Calculated properties

Crystal  System  Functional  Remark  Impurity segregation energy with respect to the substitutional position in bulk Ru (negative = attractive) [eV]
S at the (10-13)[1-210] symmetric tilt grain boundary in hcp Ru  substituting for Ru 1.3 Å from the boundary plane, one solute atom per 0.67 nm²  r²SCAN  this method missed its lab check  -1.39